Simulation summary

Task: estimate the r2SCAN result for a (001) slab of orthorhombic molybdenum trioxide (MoO₃) [No. 19] (on: anion).
Answer: adsorption energy of H on an anion -0.66 eV

Q: What does r2SCAN give for rhombohedral N₂₄Pd₈Zr₂₇ [No. 155]?
A: The formation energy is -1.66 eV/atom.

Q: What does r2SCAN+U give for orthorhombic Co₈O₃₂S₇U [No. 35]?
A: The density is 4.39 g/cm³ and the energy above competing phases is 63 meV/atom.

Task: estimate the r2SCAN result for cubic Pd₇RuSi₄ [No. 215].
Answer: bulk modulus 182 GPa

Q: What does r2SCAN+rVV10 give for the tetragonal Mg₂RuSc₂(001) surface [No. 139] (different surface termination)?
A: The surface energy is 0.98 J/m2.

Task: estimate the PBEsol result for hexagonal InNSc₂ [No. 194].
Answer: density 5.43 g/cm³, energy above competing phases 29 meV/atom and states at Fermi level 0.57 per eV per atom

Q: What does r2SCAN+D4 give for rhombohedral BiSb₄Te₂ [No. 166]?
A: The formation energy is -0.08 eV/atom.

Q: What does r2SCAN+rVV10 give for Cs3Ga13As10 [R-3]?
A: The mean surface energy of the equilibrium shape is 0.69 J/m², the share of the equilibrium shape on its main form of face is 29 %, the flatness of the equilibrium shape is 1.01, the elongation of the equilibrium shape is 1, the sphericity of the equilibrium shape is 0.96 and the formation energy of a 5 nm particle is -0.280 eV per atom.

Q: What does RPBE give for Pd3Zn23 [Pm] (remark: relaxed again to a volume 9% larger than its try's)?
A: The adsorption energy of H by RPBE is 0.29 eV.

Task: estimate the r2SCAN result for Sr5Si3F [I4/mcm].
Answer: largest atomic moment 0.09 μB, magnetisation 0.04 T, size of the spin polarisation at Fermi level 67 % and lead of parallel spins over the best other order 9 meV per magnetic atom

Task: estimate the r2SCAN+rVV10 result for trigonal Ag₂HgSnTe₄ [No. 156].
Answer: density 7.26 g/cm³, energy above competing phases 83 meV/atom, cohesive energy 2.65 eV/atom and states at Fermi level 0.42 per eV per atom

Task: estimate the r2SCAN result for the (111) surface of ThSi [Cmcm].
Answer: work function 3.42 eV

Task: estimate the r2SCAN result for rhombohedral C₂HfSc₃ [No. 166].
Answer: volume 17.1 Å³/atom

Task: estimate the r2SCAN+rVV10 result for orthorhombic BiIrSe [No. 31].
Answer: volume 21.9 Å³/atom

Q: What does r2SCAN+D4 give for the (100) surface of rock-salt LaSb [Fm-3m]?
A: The surface energy is 0.63 J/m2.

Q: What does r2SCAN give for hexagonal As₄Sc₃Ti [No. 194]?
A: The shear modulus is 65 GPa and the Young's modulus is 159 GPa.